1. monoclinic zirconia, $\mathrm{La_{Zr}}$-$\mathrm{Ta_{Zr}}$ complex, charge +1, spin 1/2, about C1 symmetry, nucleus: Zr with 7 O at 2.01 to 2.38 Å, 2.22 Å from the atom with the most spin: r2SCAN on HSE06 geometries (remark: not checked against measurements; a lower, rearranged state exists) quadrupolar coupling constant of ⁹¹Zr 27.8 MHz